Simulation summary

Formula  System  Theory  Remark  Result
ZrCp2Cl2 adsorbed on Al-terminated D023-ZrAl3(110)  -  r²SCAN+rVV10//rev-vdW-DF2  the same calculation in rev-vdW-DF2 missed its lab check on binding energies  ΔG of adsorption at 200 °C and a pressure of 10 Pa, harmonic adsorbate model 0.31 eV; ΔG of adsorption at 300 °C and a pressure of 10 Pa, harmonic adsorbate model 0.57 eV; ΔG of adsorption at 400 °C and a pressure of 10 Pa, harmonic adsorbate model 0.84 eV
PH3 adsorbed on Al/Cu-terminated η2-CuAl(001) (axes b < c < a)  -  r²SCAN+rVV10//rev-vdW-DF2  the same calculation in rev-vdW-DF2 missed its lab check on binding energies  ΔG of adsorption at 200 °C and a pressure of 10 Pa, harmonic adsorbate model 0.36 eV; ΔG of adsorption at 300 °C and a pressure of 10 Pa, harmonic adsorbate model 0.57 eV; ΔG of adsorption at 400 °C and a pressure of 10 Pa, harmonic adsorbate model 0.78 eV
Al(C2H5)2F adsorbed on the Al-terminated NiAl(100) surface  -  optB88-vdW//rev-vdW-DF2  the same calculation in rev-vdW-DF2 missed its lab check on binding energies; some starts fell apart, so it may be short-lived  ΔG of adsorption at 200 °C and a pressure of 10 Pa, harmonic adsorbate model -0.73 eV; ΔG of adsorption at 300 °C and a pressure of 10 Pa, harmonic adsorbate model -0.44 eV; ΔG of adsorption at 400 °C and a pressure of 10 Pa, harmonic adsorbate model -0.15 eV
Al(Me-amd)Cl2 adsorbed on Al-terminated θ-CuAl2(001)  Me-amd: N,N'-dimethylacetamidinate  rev-vdW-DF2  this method missed its lab check on binding energies  ΔG of adsorption at 300 °C and a pressure of 10 Pa, harmonic adsorbate model 0.14 eV
cyclo[CH2CH2CH2CH2CH2CH2CH2CH2] adsorbed on Rh(100)  -  optB88-vdW//rev-vdW-DF2  the same calculation in rev-vdW-DF2 missed its lab check on binding energies  ΔG of adsorption at 200 °C and a pressure of 10 Pa, harmonic adsorbate model 0.18 eV; ΔG of adsorption at 300 °C and a pressure of 10 Pa, harmonic adsorbate model 0.43 eV; ΔG of adsorption at 400 °C and a pressure of 10 Pa, harmonic adsorbate model 0.68 eV
C2H2 adsorbed on the Al-terminated Ni2Al3(10-11) surface  -  rev-vdW-DF2  this method missed its lab check on binding energies  ΔG of adsorption at 200 °C and a pressure of 10 Pa, harmonic adsorbate model -1.66 eV; ΔG of adsorption at 300 °C and a pressure of 10 Pa, harmonic adsorbate model -1.40 eV; ΔG of adsorption at 400 °C and a pressure of 10 Pa, harmonic adsorbate model -1.14 eV
AlH2Cp adsorbed on Al/Ru-terminated RuAl(110)  -  rev-vdW-DF2  this method missed its lab check on binding energies; an adsorbate's ring lies on the surface, and has nearly left its metal  ΔG of adsorption at 200 °C and a pressure of 10 Pa, harmonic adsorbate model -2.91 eV; ΔG of adsorption at 300 °C and a pressure of 10 Pa, harmonic adsorbate model -2.61 eV; ΔG of adsorption at 400 °C and a pressure of 10 Pa, harmonic adsorbate model -2.31 eV